Simulation summary

trigonal InGa<sub>2</sub>Al<sub>3</sub>Sb<sub>6</sub> [P3m1], +1% equibiaxial strain in (11-20) by PET-MAD-S 1.6+D3(BJ) (machine-learned potential) → lowest optical phonon at the zone centre (negative if imaginary) 27.38 cm⁻¹
cubic Sn<sub>6</sub>SiO<sub>8</sub> [F-43m] by DFT (r2SCAN) → lowest optical phonon at the zone centre (negative if imaginary) -88.96 cm⁻¹